Calculated properties

RbAg2Cl3, (010) film, about 8 Å thick (on the ordered crystal's own axes), with Na for the outermost Ag | HISS | theoretical E_gap: 5.15 eV
HfTi2Fe3Ir3Ga3 in Imm2 | OFR2 | theoretical E_gap: 0.00 eV
Ga₂PdY(010) slab in Cmcm, 5.0-Å-thick slab | PBEsol | theoretical E_gap: 0.00 eV
PrNaO₂ in I4₁/amd | r2SCAN-L | theoretical E_gap: 0.00 eV
Cu₄HfY in P4/mmm | SG4 | theoretical E_gap: 0.00 eV
TaAs₂ in I4/mmm | r2SCAN | theoretical E_gap: 0.00 eV
La3CSb in P63/mmc, (10-10) surface, 6.0 Å film | HISS | theoretical E_gap: 0.00 eV
Al₃Cu₂PtZr₃(10-10) slab in P-62m, 17.0-Å-thick slab | HSE12s | theoretical E_gap: 0.00 eV
SnSTe in P21/m | HSE06 | theoretical E_gap: 0.00 eV
PdCo₄Sc₅ in P4/mmm | BEEF-vdW | theoretical E_gap: 0.00 eV
In₂ScN₃(11-20) slab in P3m1, 5.2-Å-thick slab | HSE06 | theoretical E_gap: 1.58 eV
GaZnAg₃Mg(001) slab in P2₁/m, 8.9-Å-thick slab | HSE06 | theoretical E_gap: 0.00 eV